At the r2SCAN level, Mg at the Σ7 (321)[-111] symmetric tilt grain boundary in fcc Ir (one solute atom per 0.83 nm²) (remark: not checked against measurements) shows a surface binding energy of the solute relative to a substitutional site in bulk Ir, negative for binding, at the most stable site on either fracture surface of -1.62 eV. According to r2SCAN, Ti at the coincidence interface of Ir(111) with Ti(0001) (one solute atom per 1.02 nm², matched at 16:13 surface cells, rotated by 13.9°, Ti strained by 2.7% and 2.7%) (remark: not checked against measurements; an idealized interface, with no sites tried inside the Ti; the interface's composition is only metastable; the conductor would break within itself first) has a FS segregation energy on the Ti side of the fracture (reference: substitutional solute in bulk Ir, negative = bound) of 3.74 eV.